Calculated properties

When Li on In's site in bixbyite In2O3 (space group Ia-3) (charge -1, spin 1/2, on the In site with 6 O at a mean 2.19 Å, about C1 symmetry, nucleus: In with 6 O at 2.11 to 2.20 Å, 2.17 Å from the atom with the most spin) is calculated with DFT-HSE06 (remark: this charge is never the stable one; the isotropic part lacks core polarization), the smallest-magnitude principal value of the ¹¹⁵In hyperfine tensor is -106 MHz, the principal ¹¹⁵In hyperfine coupling constant of intermediate magnitude is -109 MHz and the A(¹¹⁵In) principal value (largest in magnitude) is -117 MHz.